DFT results

- bare m-HfO2(001) in a rearranged geometry after 1:2 exchange of oxygen for fluorine at 11.4 O sites/nm², reaction O(surface) + 2 HF(g) → 2 F(surface) + H2O(g), simulation cell with a 1.05 nm² cross-section parallel to the surface: r2SCAN+rVV10 (remark: not checked against measurements; a rebuilt layer, which a real surface needn't reach) mean reaction energy (from zero up to this coverage) -2.03 eV, mean reaction energy (from 8.5 per nm² up to this coverage) -1.61 eV
- H-terminated Si(100)-(2×1), one H per dimer atom, after substituting Br for 1.7 H per nm², reaction H(surface) + HBr(g) → Br(surface) + H2(g), simulation cell with a 1.18 nm² cross-section parallel to the surface: r2SCAN+rVV10 (remark: this method missed its lab check on metals) mean reaction energy (from zero up to this coverage) -0.92 eV, mean reaction energy (from 0.8 per nm² up to this coverage) -0.92 eV
- clean Al(110) surface after uptake of 17.8 S atoms/nm², reaction 1/2 S2(g) → S(surface), simulation cell with a 0.90 nm² cross-section parallel to the surface: rev-vdW-DF2//r2SCAN+rVV10 (remark: r2SCAN+rVV10 missed its lab check; a rebuilt layer, which a real surface needn't reach) mean reaction energy (from zero up to this coverage) -2.56 eV, mean reaction energy (from 13.3 per nm² up to this coverage) -2.43 eV